Relaxed structures from a DFT study of a Ge vacancy near the interface of GeO2 on Ge(001)

They can include metastable forms and reference structures, such as a clean host or a free molecule. Learned potentials proposed many of the starting structures, and made any amorphous part.

A periodic cell (Ge247H12O126, charge -3, net moment 1 μB), relaxed in HSE06:
385
Lattice="11.3532 11.3532 0 -11.3532 11.3532 0 0.4811 -0.3806 28.5721" pbc="T T T"
H -7.031 9.316 0.078
H 4.364 9.303 0.11
O 5.006 16.191 0.146
O -6.331 16.198 0.167
O -5.549 11.917 0.576
O 5.816 11.904 0.575
O -2.767 8.228 0.809
O -2.766 19.596 0.829
O -8.179 14.198 0.868
O 3.167 14.176 0.852
H -0.205 5.453 1.029
H -0.191 16.783 1.041
Ge 2.056 7.417 1.343
Ge -1.588 9.47 1.339
Ge -4.149 12.717 1.346
Ge 7.214 12.704 1.345
Ge 2.024 18.785 1.329
Ge -1.574 20.82 1.368
Ge -7.493 9.177 1.514
Ge 3.887 9.167 1.542
Ge -9.367 13.018 1.473
Ge 1.973 13.008 1.476
Ge 4.272 15.384 1.543
Ge -1.16 4.379 1.556
Ge -7.054 15.384 1.565
Ge -1.163 15.729 1.579
Ge -3.895 7.12 1.68
Ge -3.876 18.471 1.709
Ge 0.204 8.388 2.684
Ge -8.299 11.182 2.742
Ge -2.736 11.197 2.675
Ge 3.056 11.175 2.744
Ge 8.605 11.178 2.699
Ge 0.186 19.721 2.718
Ge 0.185 2.762 2.776
Ge 2.992 5.641 2.829
Ge 0.176 14.098 2.792
Ge 2.921 16.978 2.786
Ge -5.616 8.365 2.878
Ge 5.756 8.355 2.918
Ge -5.421 14.145 2.883
Ge 5.906 14.128 2.85
Ge -2.614 5.595 3.051
Ge -2.603 16.947 3.089
Ge -1.296 12.628 4.13
Ge 10.079 12.621 4.102
Ge 1.562 4.197 4.221
Ge 7.22 9.83 4.244
Ge -9.834 9.879 4.17
Ge -4.167 9.874 4.186
Ge 1.532 9.866 4.179
Ge -6.855 12.608 4.188
Ge 4.495 12.599 4.193
Ge 1.513 15.56 4.246
Ge -4.1 4.16 4.331
Ge -1.135 7.041 4.29
Ge 4.39 18.267 4.286
Ge 4.48 6.889 4.378
Ge -4.067 15.502 4.394
Ge -1.124 18.378 4.354
Ge 3.008 14.074 5.546
Ge -2.642 2.686 5.618
Ge 2.988 8.415 5.609
Ge -2.678 8.463 5.584
Ge -11.243 11.264 5.611
Ge 0.115 11.254 5.603
Ge -8.311 14.095 5.565
Ge 2.948 19.767 5.605
Ge 0.21 5.585 5.71
Ge 5.859 11.238 5.691
Ge -5.487 11.263 5.694
Ge -2.555 14.098 5.706
Ge 5.803 16.898 5.721
Ge -2.7 19.731 5.687
Ge 0.121 16.852 5.802
Ge -5.398 16.931 5.87
Ge -1.247 4.135 7.043
Ge -4.09 7.027 7.014
Ge -6.959 9.823 7.02
Ge -9.775 12.693 6.97
Ge 1.555 12.693 6.985
Ge -1.272 21.191 7.045
Ge 1.624 7 7.096
Ge 4.429 9.792 7.056
Ge -1.295 9.858 7.056
Ge -4.07 12.704 7.067
Ge 7.291 12.656 7.076
Ge -6.906 15.446 7.088
Ge 4.375 15.462 7.074
Ge 1.562 18.359 7.072
Ge -1.505 15.708 7.329
Ge -3.781 18.18 7.383
Ge -2.688 5.584 8.416
Ge 0.142 8.415 8.447
Ge 5.904 8.357 8.43
Ge -8.383 11.261 8.407
Ge 2.977 11.256 8.389
Ge 0.116 14.131 8.373
Ge 0.186 2.728 8.455
Ge 3.043 5.561 8.494
Ge -5.52 8.418 8.45
Ge 8.675 11.229 8.506
Ge -2.681 11.28 8.501
Ge -5.444 14.119 8.544
Ge 5.835 14.068 8.461
Ge 2.971 16.918 8.485
Ge 0.081 19.721 8.489
Ge -3.877 15.814 9.508
Ge -1.585 18.164 9.517
Ge -4.105 4.18 9.836
Ge 1.581 9.843 9.829
Ge -6.952 12.665 9.822
Ge 4.371 12.661 9.842
Ge 1.559 21.174 9.802
Ge -1.236 1.312 9.879
Ge 1.591 4.143 9.891
Ge -6.927 6.984 9.867
Ge -1.282 6.985 9.86
Ge 4.482 6.984 9.899
Ge -4.118 9.841 9.887
Ge 7.218 9.819 9.911
Ge -1.234 12.718 9.877
Ge 1.518 15.488 9.873
Ge -2.738 14.24 11.116
Ge -0.001 16.971 11.129
Ge -2.662 2.788 11.24
Ge -8.366 8.438 11.241
Ge 3.014 8.431 11.24
Ge -5.441 16.819 11.206
Ge -2.67 19.682 11.212
Ge 0.188 -0.141 11.269
Ge 3.024 2.71 11.304
Ge 0.141 5.567 11.275
Ge -2.699 8.401 11.295
Ge -5.592 11.249 11.273
Ge 0.173 11.24 11.255
Ge 5.761 11.251 11.271
Ge 2.985 14.088 11.283
Ge 5.829 16.908 11.288
Ge -4.148 12.788 12.506
Ge 1.512 18.34 12.544
Ge 1.587 7.012 12.624
Ge 10.103 9.774 12.634
Ge 7.186 12.75 12.564
Ge 1.615 1.251 12.699
Ge -1.26 4.163 12.729
Ge 4.439 4.169 12.7
Ge -4.131 6.975 12.71
Ge 7.206 6.964 12.654
Ge -6.991 9.834 12.74
Ge -1.228 9.817 12.673
Ge 4.365 9.841 12.748
Ge 1.609 12.612 12.696
Ge -1.29 15.521 12.654
Ge 4.401 15.504 12.717
Ge -2.743 11.348 13.845
Ge 8.617 11.304 13.853
Ge 0.184 14.062 14.023
Ge 2.914 16.967 14.029
Ge 0.208 2.683 14.068
Ge -2.694 5.601 14.143
Ge 2.962 5.596 14.066
Ge -5.593 8.376 14.125
Ge 0.222 8.382 14.108
Ge 5.772 8.359 14.106
Ge -5.508 14.071 14.108
Ge 5.836 14.076 14.128
Ge -2.703 16.956 14.094
Ge 0.215 19.726 14.08
Ge -8.374 11.234 14.258
Ge 2.975 11.242 14.253
Ge -4.061 9.885 15.271
Ge 7.288 9.861 15.278
Ge -1.304 12.625 15.336
Ge 10.043 12.603 15.344
Ge 1.591 15.479 15.447
Ge 1.605 4.128 15.475
Ge -4.112 4.166 15.547
Ge -1.197 6.974 15.534
Ge -4.104 15.525 15.522
Ge -1.209 18.315 15.501
Ge 4.26 7.03 15.591
Ge -6.845 12.626 15.619
Ge 4.497 12.622 15.628
Ge 4.235 18.378 15.573
Ge 1.538 9.78 15.701
Ge 1.532 21.116 15.685
Ge 9.149 8.941 16.526
Ge -2.207 8.964 16.528
Ge -0.479 10.788 16.69
Ge 10.874 10.767 16.689
Ge -2.42 2.884 16.767
Ge 5.629 5.456 16.846
Ge -2.417 14.256 16.757
Ge -0.031 16.632 16.842
Ge 5.606 16.812 16.841
Ge 3.322 3.043 16.892
Ge -0.029 5.271 16.867
Ge -5.343 11.14 16.874
Ge 6.013 11.134 16.872
Ge 3.303 14.4 16.88
Ge 2.93 19.746 17.249
O -1.277 4.1 17.307
Ge 2.933 8.395 17.253
O -1.264 15.456 17.312
O 4.482 4.255 17.493
O 4.469 15.605 17.488
H -4.454 11.977 17.795
H 6.898 11.977 17.791
O -4.99 6.411 18.147
O -2.942 8.808 18.148
H 0.563 5.651 18.206
O 6.394 6.392 18.161
O 8.421 8.787 18.15
H 0.582 17.019 18.171
O -0.525 11.492 18.337
O 10.834 11.485 18.331
O -2.888 13.517 18.309
O 8.463 13.512 18.323
O 2.547 2.458 18.378
Ge -6.663 9.718 18.352
Ge 4.694 9.714 18.357
O 2.52 13.82 18.365
O 2.084 7.439 18.569
O 2.1 18.781 18.57
O -7.395 11.056 19.257
O 3.966 11.055 19.259
O -0.681 7.493 19.351
O -0.669 18.831 19.353
Ge -2.166 8.393 19.642
O -5.846 8.727 19.587
O 5.513 8.715 19.585
O -4.604 15.239 19.561
O 6.753 15.256 19.56
Ge -2.152 19.735 19.644
Ge -5.003 7.209 19.698
Ge 6.365 7.201 19.704
O 1.096 9.719 19.718
O 1.107 21.06 19.693
Ge 0.956 7.985 19.794
Ge -3.099 14.36 19.805
Ge 8.251 14.366 19.814
Ge 0.967 19.328 19.791
Ge -0.281 10.778 19.894
Ge 11.087 10.768 19.885
Ge 2.625 2.944 20.043
Ge 2.612 14.297 20.032
O -1.715 3.985 20.197
O -1.719 15.339 20.194
O 3.858 4.147 20.287
O 3.855 15.49 20.271
O -3.406 7.456 20.408
O 7.957 7.458 20.421
O 1.129 3.72 20.459
O -1.656 9.847 20.478
O 9.714 9.838 20.474
O 1.128 15.087 20.462
Ge -5.838 15.755 20.701
Ge 5.507 15.761 20.692
O -5.726 6.132 20.888
O 5.647 6.125 20.9
Ge -7.364 11.564 20.905
Ge 3.982 11.568 20.905
O 0.184 0.679 20.96
O 0.153 12.05 20.966
O 2.883 12.906 21.042
O -8.45 12.91 21.057
O -3.313 13.252 21.136
O 8.027 13.266 21.148
Ge -0.38 3.858 21.305
O -5.745 12.046 21.337
O 5.595 12.063 21.343
Ge -0.384 15.226 21.302
O 1.24 7.54 21.458
O 1.247 18.908 21.463
O -7.821 10.225 21.911
O 3.531 10.228 21.912
O -0.422 5.368 22.128
Ge -4.769 13.263 22.099
Ge 6.568 13.281 22.106
O -0.431 16.745 22.108
O -5.458 14.87 22.161
O 5.883 14.889 22.159
Ge -0.058 1.058 22.641
O -0.653 2.689 22.559
O -5.658 8.393 22.596
O 5.697 8.399 22.595
Ge -0.083 12.429 22.648
O -0.647 14.07 22.572
Ge 0.44 6.706 22.778
Ge 0.441 18.068 22.777
Ge -6.907 9.49 23.192
Ge 4.447 9.493 23.191
O -1.233 11.313 23.27
O 10.165 11.277 23.269
O 3.406 2.916 23.642
O -0.898 7.523 23.604
O 3.407 14.225 23.647
O -0.892 18.883 23.613
O 1.355 1.005 23.661
O -3.64 6.41 23.713
O 1.325 12.35 23.675
O -4.364 12.882 23.732
O 6.966 12.906 23.742
O -3.636 17.765 23.703
Ge -5.226 7.163 23.787
Ge 6.131 7.165 23.782
O 1.731 6.267 23.871
O 1.732 17.615 23.864
O 4.686 6.142 23.973
H 3.918 14.937 24.044
O 4.683 17.493 23.978
H 3.933 3.603 24.059
O -8.093 8.62 24.126
O 3.261 8.621 24.122
O -6.281 10.811 24.142
O 5.068 10.814 24.145
Ge 2.117 2.26 24.604
Ge -2.106 6.712 24.61
Ge 3.202 6.935 24.563
O -3.396 10.378 24.619
O 7.953 10.4 24.588
Ge 2.111 13.594 24.616
Ge -2.104 18.059 24.605
Ge 3.197 18.286 24.565
Ge -4.762 11.462 24.652
Ge 6.583 11.475 24.651
O 0.955 3.518 24.9
Ge -1.79 11.06 24.911
Ge 9.558 11.076 24.899
O 0.979 14.875 24.924
O -1.307 5.249 25.133
O -1.302 16.589 25.108
O -5.301 8.216 25.187
O 6.06 8.211 25.186
O -0.868 9.767 25.602
O 10.433 9.789 25.656
H -1.801 12.325 25.745
H 9.541 12.364 25.696
Ge -0.117 4.307 26.008
O -2.617 7.626 26.019
O -8.533 12.899 26.027
O 2.813 12.868 26.034
Ge -0.122 15.659 26.009
O -2.616 18.958 26.022
O 3.094 6.686 26.284
O -4.915 12.021 26.295
O 6.438 12.021 26.299
O 3.084 18.034 26.285
Ge -4.249 8.002 26.547
Ge 7.108 7.994 26.549
O 1.694 10.226 26.477
O -9.685 10.273 26.462
O -0.981 3.02 26.822
O -0.984 14.374 26.827
O 0.516 7.74 26.937
Ge 0.2 9.445 26.919
O 0.522 19.121 26.907
Ge 0.193 20.823 26.933
Ge -8.683 11.537 27.091
Ge 2.676 11.508 27.102
O 0.873 5.11 27.206
O 0.844 16.486 27.21
O -4.933 6.597 27.298
O 6.416 6.604 27.317
O -7.144 10.78 27.427
O 4.219 10.761 27.437
Ge 1.77 6.617 27.463
O -4.446 9.455 27.489
O 6.927 9.456 27.478
Ge 1.752 17.985 27.456
Ge -5.409 10.937 27.562
Ge 5.953 10.927 27.561
O -3.246 4.332 27.696
O -3.232 15.707 27.703
Ge -1.995 3.226 28.251
Ge -1.992 14.589 28.263
O -0.513 9.901 28.444
Ge -4.403 5.406 28.473
O -9.534 12.033 28.523
O 1.817 11.997 28.53
Ge -4.39 16.773 28.493
O -0.476 21.256 28.484
O -2.745 13.022 28.567
O 8.626 13.006 28.568

A periodic cell (Ge247H12O126, charge -4), relaxed in HSE06:
385
Lattice="11.3532 11.3532 0 -11.3532 11.3532 0 0.4811 -0.3806 28.5721" pbc="T T T"
H -7.024 9.321 0.086
H 4.316 9.32 0.087
O 5.008 16.185 0.145
O -6.343 16.191 0.153
O -5.56 11.911 0.572
O 5.8 11.911 0.572
O -2.776 8.229 0.808
O -2.779 19.597 0.819
O -8.195 14.188 0.852
O 3.16 14.181 0.852
H -0.209 5.437 1.031
H -0.207 16.785 1.03
Ge 2.032 7.426 1.333
Ge -1.599 9.473 1.345
Ge -4.162 12.719 1.344
Ge 7.204 12.713 1.337
Ge 2.021 18.791 1.332
Ge -1.587 20.823 1.357
Ge -7.494 9.181 1.52
Ge 3.867 9.172 1.528
Ge -9.375 13.01 1.478
Ge 1.965 13.015 1.481
Ge 4.266 15.387 1.546
Ge -1.169 4.369 1.562
Ge -7.074 15.381 1.552
Ge -1.175 15.732 1.581
Ge -3.902 7.124 1.688
Ge -3.888 18.474 1.706
Ge 0.19 8.396 2.69
Ge -2.745 11.203 2.675
Ge 3.044 11.178 2.744
Ge 8.592 11.186 2.683
Ge 0.175 19.723 2.71
Ge 0.175 2.748 2.784
Ge 2.958 5.64 2.8
Ge -8.304 11.18 2.752
Ge 0.168 14.103 2.793
Ge 2.915 16.981 2.788
Ge -5.622 8.368 2.89
Ge 5.736 8.361 2.901
Ge -5.437 14.148 2.872
Ge 5.896 14.127 2.854
Ge -2.621 5.593 3.054
Ge -2.617 16.949 3.089
Ge -1.313 12.643 4.132
Ge 10.071 12.603 4.107
Ge 1.554 4.191 4.218
Ge 7.211 9.835 4.221
Ge -9.844 9.873 4.173
Ge -4.171 9.88 4.194
Ge 1.518 9.877 4.186
Ge -6.86 12.61 4.191
Ge 4.483 12.601 4.2
Ge -4.105 4.156 4.335
Ge 4.436 6.888 4.337
Ge -1.14 7.039 4.295
Ge 1.501 15.569 4.251
Ge 4.382 18.267 4.295
Ge -1.142 18.393 4.349
Ge -4.1 15.511 4.386
Ge 2.995 14.079 5.548
Ge -2.647 2.677 5.621
Ge 2.979 8.422 5.6
Ge -2.68 8.467 5.589
Ge 0.105 11.274 5.606
Ge -8.319 14.09 5.572
Ge 2.939 19.765 5.615
Ge 0.092 22.589 5.627
Ge 0.208 5.582 5.712
Ge 5.85 11.231 5.684
Ge -5.488 11.273 5.702
Ge -2.567 14.123 5.7
Ge 5.799 16.895 5.726
Ge -2.754 19.718 5.671
Ge 0.107 16.867 5.799
Ge -5.448 16.966 5.823
Ge -1.248 4.128 7.043
Ge -4.092 7.027 7.017
Ge -6.962 9.826 7.022
Ge -9.783 12.676 6.968
Ge 1.535 12.716 7.002
Ge -1.294 21.142 7.049
Ge 1.625 7.001 7.094
Ge 4.431 9.781 7.063
Ge -1.297 9.867 7.06
Ge 7.288 12.641 7.076
Ge -4.069 12.723 7.069
Ge -6.902 15.453 7.072
Ge 4.371 15.459 7.079
Ge 1.549 18.36 7.085
Ge -1.551 15.767 7.329
Ge -3.76 18.071 7.33
Ge -2.687 5.581 8.416
Ge 5.937 8.314 8.373
Ge 0.144 8.419 8.445
Ge -8.383 11.261 8.417
Ge 2.974 11.26 8.378
Ge 0.091 14.172 8.375
Ge 0.186 2.718 8.455
Ge 3.048 5.56 8.49
Ge -5.521 8.421 8.453
Ge 8.674 11.208 8.504
Ge -2.679 11.294 8.503
Ge 5.836 14.059 8.459
Ge -5.417 14.163 8.549
Ge 2.965 16.915 8.49
Ge 0.043 19.671 8.527
Ge -3.811 15.856 9.531
Ge -1.588 18.028 9.561
Ge -4.103 4.173 9.834
Ge 1.588 9.845 9.828
Ge 4.38 12.645 9.843
Ge -6.935 12.684 9.807
Ge 1.548 21.155 9.791
Ge -1.234 1.297 9.875
Ge 1.596 4.139 9.885
Ge -6.928 6.984 9.869
Ge -1.279 6.985 9.857
Ge 4.504 6.984 9.881
Ge -4.115 9.849 9.886
Ge 7.232 9.769 9.894
Ge -1.23 12.732 9.882
Ge 1.518 15.491 9.894
Ge -2.724 14.248 11.137
Ge -2.657 2.778 11.234
Ge -8.362 8.44 11.247
Ge 3.029 8.426 11.227
Ge -5.425 16.824 11.207
Ge 0.046 16.992 11.185
Ge -2.632 19.649 11.206
Ge 3.034 2.711 11.301
Ge 0.147 5.564 11.27
Ge -2.696 8.404 11.291
Ge -11.159 11.202 11.27
Ge 0.181 11.245 11.251
Ge 5.781 11.222 11.254
Ge -5.585 11.263 11.272
Ge 2.997 14.08 11.28
Ge 5.833 16.905 11.286
Ge -4.133 12.79 12.514
Ge 1.598 7.011 12.615
Ge 10.108 9.763 12.635
Ge 7.194 12.732 12.554
Ge 1.554 18.335 12.584
Ge 1.624 1.247 12.692
Ge -1.255 4.157 12.722
Ge 4.452 4.171 12.695
Ge -4.127 6.974 12.706
Ge 7.221 6.967 12.659
Ge -6.981 9.84 12.735
Ge -1.219 9.818 12.668
Ge 4.376 9.833 12.744
Ge 1.62 12.61 12.699
Ge -1.257 15.518 12.673
Ge 4.412 15.497 12.72
Ge -2.733 11.345 13.849
Ge 8.632 11.3 13.852
Ge 0.202 14.055 14.041
Ge 0.218 2.679 14.061
Ge -2.688 5.597 14.135
Ge 2.972 5.596 14.06
Ge -5.584 8.379 14.123
Ge 0.231 8.38 14.101
Ge 5.784 8.357 14.108
Ge -5.5 14.07 14.11
Ge 5.85 14.065 14.122
Ge -2.69 16.951 14.098
Ge 2.949 16.963 14.056
Ge 0.229 19.727 14.09
Ge -8.366 11.234 14.258
Ge 2.987 11.236 14.25
Ge -4.049 9.88 15.274
Ge 7.299 9.861 15.28
Ge -1.29 12.618 15.343
Ge 10.055 12.602 15.343
Ge 1.615 4.127 15.467
Ge -4.1 4.159 15.543
Ge -1.19 6.969 15.525
Ge -4.094 15.522 15.525
Ge 1.609 15.477 15.461
Ge -1.199 18.313 15.506
Ge 4.269 7.028 15.59
Ge -6.836 12.625 15.619
Ge 4.508 12.621 15.628
Ge 4.263 18.378 15.591
Ge 1.548 9.774 15.699
Ge 1.541 21.118 15.691
Ge 9.158 8.941 16.529
Ge -2.197 8.955 16.53
Ge -0.47 10.779 16.691
Ge 10.882 10.767 16.693
Ge -2.402 2.887 16.766
Ge 5.636 5.452 16.846
Ge -2.407 14.251 16.76
Ge -0.022 16.63 16.849
Ge 3.33 3.043 16.887
Ge -0.018 5.271 16.858
Ge -5.334 11.138 16.874
Ge 6.024 11.136 16.873
Ge 3.322 14.402 16.887
Ge 5.631 16.809 16.852
O -1.257 4.096 17.318
Ge 2.942 8.388 17.252
O -1.252 15.449 17.318
Ge 2.938 19.747 17.253
O 4.485 4.255 17.498
O 4.487 15.607 17.5
H -4.447 11.972 17.799
H 6.903 11.975 17.801
H 0.579 5.664 18.191
O -4.951 6.39 18.166
O 6.401 6.389 18.162
O -2.931 8.798 18.153
O 8.426 8.793 18.155
H 0.585 17.016 18.181
O -0.516 11.489 18.338
O 10.835 11.488 18.337
O -2.88 13.515 18.315
O 8.473 13.512 18.322
O 2.547 2.46 18.374
Ge -6.654 9.714 18.352
Ge 4.699 9.714 18.351
O 2.546 13.814 18.375
O 2.101 7.437 18.581
O 2.107 18.786 18.581
O -7.385 11.054 19.258
O 3.967 11.052 19.258
O -0.668 7.49 19.36
O -0.665 18.835 19.362
Ge -2.153 8.392 19.648
O -5.836 8.718 19.587
O 5.519 8.718 19.584
O -4.61 15.234 19.559
O 6.744 15.236 19.562
Ge -2.15 19.738 19.648
Ge -4.986 7.205 19.706
Ge 6.369 7.204 19.701
O 1.108 9.719 19.719
O 1.109 21.067 19.707
Ge 0.969 7.986 19.798
Ge -3.101 14.361 19.806
Ge 8.251 14.361 19.812
Ge 0.971 19.334 19.797
Ge -0.27 10.778 19.893
Ge 11.086 10.773 19.89
Ge 2.622 2.946 20.037
Ge 2.62 14.299 20.038
O -1.726 3.993 20.203
O -1.727 15.347 20.2
O 3.849 4.153 20.29
O 3.85 15.504 20.29
O -3.394 7.463 20.424
O 7.96 7.459 20.424
O 1.122 3.717 20.45
O -1.643 9.847 20.481
O 9.715 9.841 20.481
O 1.124 15.074 20.455
Ge -5.844 15.759 20.695
Ge 5.509 15.758 20.697
O -5.706 6.128 20.899
O 5.647 6.128 20.895
Ge -7.365 11.566 20.904
Ge 3.986 11.565 20.904
O 0.176 0.687 20.966
O 0.167 12.049 20.967
O -8.451 12.913 21.052
O 2.898 12.91 21.051
O -3.319 13.258 21.141
O 8.033 13.259 21.147
Ge -0.383 3.867 21.301
O -5.748 12.048 21.344
O 5.602 12.052 21.344
Ge -0.384 15.225 21.299
O 1.247 7.553 21.468
O 1.249 18.91 21.469
O -7.826 10.228 21.911
O 3.528 10.228 21.912
O -0.419 5.381 22.114
Ge -4.776 13.272 22.1
Ge 6.574 13.273 22.104
O -0.423 16.742 22.107
O -5.467 14.878 22.159
O 5.886 14.879 22.161
Ge -0.069 1.069 22.644
O -0.652 2.704 22.562
O -5.663 8.398 22.593
O 5.692 8.398 22.596
Ge -0.076 12.43 22.647
O -0.651 14.067 22.566
Ge 0.44 6.713 22.779
Ge 0.44 18.068 22.779
Ge -6.912 9.493 23.191
Ge 4.442 9.492 23.192
O -1.225 11.312 23.269
O 10.142 11.299 23.268
O 3.404 2.902 23.648
O -0.9 7.527 23.604
O 3.399 14.249 23.65
O -0.898 18.881 23.609
O 1.341 1.007 23.668
O -3.642 6.413 23.703
O 1.332 12.358 23.672
O -4.379 12.896 23.737
O 6.97 12.898 23.741
O -3.64 17.766 23.705
Ge -5.229 7.165 23.78
Ge 6.127 7.165 23.783
O 1.729 6.264 23.87
O 1.729 17.616 23.868
O 4.681 6.141 23.972
O 4.68 17.495 23.972
H 3.924 3.6 24.056
O -8.097 8.62 24.124
O 3.256 8.619 24.123
O -6.289 10.815 24.141
O 5.064 10.815 24.142
H 3.917 14.95 24.055
Ge 2.11 2.258 24.612
Ge -2.111 6.712 24.604
Ge 3.197 6.933 24.565
O -3.406 10.391 24.601
O 7.948 10.392 24.592
Ge 2.106 13.608 24.616
Ge -2.109 18.063 24.608
Ge 3.196 18.287 24.566
Ge -4.773 11.471 24.651
Ge 6.58 11.47 24.651
O 0.958 3.524 24.906
Ge -1.802 11.073 24.905
Ge 9.552 11.071 24.901
O 0.959 14.876 24.915
O -1.312 5.244 25.114
O -1.31 16.594 25.114
O -5.303 8.215 25.181
O 6.053 8.213 25.186
O -0.898 9.778 25.613
O 10.444 9.778 25.627
H -1.817 12.344 25.729
H 9.535 12.349 25.715
Ge -0.127 4.311 26.006
O -2.624 7.618 26.016
O -8.544 12.898 26.037
O 2.808 12.891 26.038
Ge -0.13 15.661 26.014
O -2.622 18.969 26.019
O 3.088 6.678 26.284
O -4.923 12.024 26.295
O 6.435 12.02 26.297
O 3.087 18.034 26.285
Ge -4.255 8 26.546
O -9.692 10.271 26.453
O 1.671 10.259 26.459
Ge 7.1 7.994 26.552
O -0.99 3.024 26.818
O -0.992 14.376 26.828
O 0.519 7.755 26.892
Ge 0.191 9.457 26.913
O 0.524 19.115 26.896
Ge 0.188 20.816 26.921
Ge -8.69 11.529 27.095
Ge 2.665 11.525 27.099
O 0.85 5.127 27.204
O 0.849 16.483 27.206
O -4.944 6.602 27.303
O 6.412 6.598 27.308
O -7.149 10.768 27.412
O 4.208 10.769 27.415
Ge 1.755 6.631 27.458
O -4.443 9.46 27.476
O 6.913 9.458 27.478
Ge 1.755 17.985 27.459
Ge -5.416 10.934 27.559
Ge 5.941 10.931 27.56
O -3.24 4.357 27.691
O -3.242 15.703 27.7
Ge -2.005 3.234 28.25
Ge -2.002 14.587 28.266
O -0.507 9.894 28.449
Ge -4.409 5.412 28.479
O -9.541 12.009 28.53
O 1.81 12.005 28.531
O 8.594 13.023 28.546
Ge -4.4 16.768 28.493
O -0.499 21.252 28.46
O -2.756 13.018 28.561
